{"formula": "polar o-phase of Hf0.5Zr0.5O2 (Pca2₁)", "case": "ε = -2% (biaxial), (001) film, Hf16Zr16O64 SQS supercell, uniform P reversal, oxygen moving across the cation planes via a Pbcm structure", "xc": "LDA", "remark": "not checked against measurements", "c-axis spontaneous polarization, half the polarization change on switching [μC/cm²]": 66.3}